Simulation summary

single-layer SnS₂ stacked on polar single-layer CuBiP₂S₆, √3×√3 on 1×1 cells, rotated by 30°, the polar layer strained to fit | r2SCAN+rVV10 (remark: not checked against measurements) | biaxial strain Δa/a0 of the CuBiP₂S₆ sheet 1.29 % | absolute value of the vacuum potential step across an isolated CuBiP₂S₆ layer held at this lattice 0.279 V | biaxial strain Δa/a0 of the SnS₂ sheet 0.00 %